DFT results

Crystal & Symmetry & Method & Lowest optical phonon at the zone centre (negative if imaginary) [cm⁻¹] \\
\hline
Y2CaTe3 & P-3m1, trigonal & SevenNet-l3i5 (machine-learned potential) & 61.16 \\